Computed values

cubic ordered In0.25Al0.75As (P-43m), Zn interstitial defect, chemically ordered alloy by DD-RSH-CAM => distance between Zn and its nearest neighbor As in the +2 charge state 2.47 angstrom, distance between Zn and its nearest neighbor Al in the 0 charge state 2.60 angstrom